Simulation summary

Substitutional Cr on the Sn site in tetragonal rutile SnO2 (charge 0, spin 1, about D2h symmetry, nucleus: Sn with 6 O at 2.06 to 2.08 Å, 3.69 Å from the atom with the most spin, mean of 4 alike) was studied in PBEsol on HSE06 geometries (remark: the isotropic part lacks core polarization), where its isotropic ¹¹⁹Sn hyperfine coupling constant A_iso equals -40.3 MHz and its ¹¹⁹Sn dipolar hyperfine coupling T (A∥ = a_iso + 2T) equals -1.40 MHz.